Computed values

At the PET-OMat-S (machine-learned potential) level, Lu2ZnSi2 (space group Immm) (remark: without LO-TO splitting) shows an ω_max(Γ) of 379 cm^-1.

At the vdW-DF-C09 level, Li2SnTe3 (space group No. 44) (remark: without LO-TO splitting) shows an ω_max(Γ) of 364 cm^-1.

At the DFT (r2SCAN) level, C4Fe4U (space group No. 87) (remark: doubtful; without LO-TO splitting) shows an ω_max(Γ) of 654 cm^-1.

According to PET-OMat-S+D3(BJ) (machine-learned potential), Al4P3As (space group R3m) (remark: without LO-TO splitting) has an ω_max(Γ) of 464 cm^-1.

According to MACE-MPA-0 (machine-learned potential), SrCd5P4 (space group P-3m1) (remark: without LO-TO splitting) has an ω_max(Γ) of 243 cm^-1.

At the hybrid DFT (HSE06) level, Hf2NTi (space group No. 65) (remark: without LO-TO splitting) shows an ω_max(Γ) of 681 cm^-1.

At the DFT-PBEsol level, hcp copper ((0001)-plane biaxial strain: +1.5%) (remark: without LO-TO splitting) shows an ω_max(Γ) of 261 cm^-1.

At the SevenNet-l3i5 (machine-learned potential) level, Ag3CuIn2 (space group No. 38) (remark: without LO-TO splitting) shows an ω_max(Γ) of 155 cm^-1.

According to PET-MAD-S 1.6+D3(BJ) (machine-learned potential), AuC4Cs2Cu (space group No. 123) (remark: without LO-TO splitting) has an ω_max(Γ) of 1979 cm^-1.

According to DFT-PBEsol, MoMnIr2 (space group P4/mmm) (remark: without LO-TO splitting) has an ω_max(Γ) of 204 cm^-1.

At the vdW-DF2 level, ordered Mg0.75Zn0.25S0.25Te0.25Se0.5 (space group No. 38) (remark: without LO-TO splitting) shows an ω_max(Γ) of 307 cm^-1.

According to SevenNet-l3i5 (machine-learned potential), Al6As8BSc (space group No. 156) (remark: without LO-TO splitting) has an ω_max(Γ) of 599 cm^-1.

At the MACE-MPA-0 (machine-learned potential) level, CdFe4Ta (space group No. 216) (remark: without LO-TO splitting) shows an ω_max(Γ) of 262 cm^-1.

At the SevenNet-0 (machine-learned potential) level, Ga3Nb2 (space group No. 63) (remark: without LO-TO splitting) shows an ω_max(Γ) of 298 cm^-1.

At the DFT-PBEsol level, N2STi2 (space group No. 36) ([001] axis strained uniaxially by -1%) (remark: without LO-TO splitting) shows an ω_max(Γ) of 775 cm^-1.

At the MACE-MPA-0 (machine-learned potential) level, MnFe8Pt3Pd4 (space group P4mm) (remark: without LO-TO splitting) shows an ω_max(Γ) of 232 cm^-1.

At the SevenNet-l3i5 (machine-learned potential) level, ordered LaSc3Sb0.5As3.5 (space group No. 44) (remark: without LO-TO splitting) shows an ω_max(Γ) of 256 cm^-1.

At the PET-OMat-S (machine-learned potential) level, CuTe8V4 (space group No. 216) (remark: without LO-TO splitting) shows an ω_max(Γ) of 266 cm^-1.

At the HSEsol level, Al2Cu3Ni (space group No. 47) (remark: without LO-TO splitting) shows an ω_max(Γ) of 356 cm^-1.

According to DFT-PBEsol, Fe2NaSb2 (space group No. 139) (remark: without LO-TO splitting) has an ω_max(Γ) of 277 cm^-1.

At the PET-OMat-S (machine-learned potential) level, Au2Ca2Mg (space group No. 71) (remark: without LO-TO splitting) shows an ω_max(Γ) of 242 cm^-1.

At the DFT-PBEsol level, HgGeTeO6 (space group P312) (remark: without LO-TO splitting) shows an ω_max(Γ) of 677 cm^-1.

At the DFT-PBEsol level, ordered Mg0.75Zn0.25S0.25Te0.75 (space group No. 160) (remark: without LO-TO splitting) shows an ω_max(Γ) of 358 cm^-1.

According to DFT (LDA), Sr2Ir (space group C2/m) (remark: without LO-TO splitting) has an ω_max(Γ) of 158 cm^-1.

According to MACE-MPA-0 (machine-learned potential), Fe3Ti5 (space group No. 65) (remark: without LO-TO splitting) has an ω_max(Γ) of 314 cm^-1.

According to PET-OMAD-S (machine-learned potential), Pb7SSe5Te (space group No. 160) (remark: without LO-TO splitting) has an ω_max(Γ) of 194 cm^-1.

According to EAM (force field), CuFePdPt (space group No. 119) (remark: without LO-TO splitting) has an ω_max(Γ) of 248 cm^-1.

At the PET-MAD-S 1.6 (machine-learned potential) level, ordered Sn0.75Ge0.25Se (space group No. 160) (remark: without LO-TO splitting) shows an ω_max(Γ) of 172 cm^-1.

According to SevenNet-l3i5 (machine-learned potential), AsAu3Se3 (space group No. 161) (remark: without LO-TO splitting) has an ω_max(Γ) of 236 cm^-1.

At the DFT-PBEsol level, Na9PTe3 (space group Pm-3m) (remark: without LO-TO splitting) shows an ω_max(Γ) of 258 cm^-1.

At the r2SCAN+rVV10 level, As2PbSn (space group No. 160) (remark: without LO-TO splitting) shows an ω_max(Γ) of 159 cm^-1.

At the PET-OMat-S (machine-learned potential) level, Ti4Co3 (space group R-3) (remark: without LO-TO splitting) shows an ω_max(Γ) of 294 cm^-1.